First-principles data

When Ge3Si5 in Pm (-1.6% uniaxial strain along [100]) is calculated with PBE, the lattice constant a is 6.694 Å, the lattice constant b is 3.945 Å, the lattice constant c is 12.99 Å, the density is 3.470 g/cm³, the mean distance to the nearest neighbour is 2.386 Å and the shortest distance from Ge to its first shell of neighbours is 2.383 Å.
When an isolated sheet of GeSb₂SeTe₃ is calculated with PBEsol, the lattice constant a is 4.127 Å, the mean distance to the nearest neighbour is 2.899 Å, the height between the outermost atoms is 10.85 Å, the shortest distance from Sb to its first shell of neighbours is 2.962 Å and the longest distance from Sb to its first shell of neighbours is 3.138 Å.
When SnGeSi6 in Pm (+1.5% uniaxial strain along [010]) is calculated with PBEsol, the lattice constant a is 6.814 Å, the lattice constant b is 4.019 Å, the lattice constant c is 6.827 Å, the density is 3.384 g/cm³, the mean distance to the nearest neighbour is 2.384 Å and the shortest distance from Ge to its first shell of neighbours is 2.409 Å.
We ran r2SCAN on Ru₂GeSi in P4/mmm (+2% biaxial strain in the (110) plane) and found that its lattice constant a is 2.959 Å, its lattice constant c is 6.072 Å, its density is 9.468 g/cm³, its mean distance to the nearest neighbour is 2.532 Å, its shortest distance from Ru to its first shell of neighbours is 2.513 Å and its longest distance from Ru to its first shell of neighbours is 3.164 Å.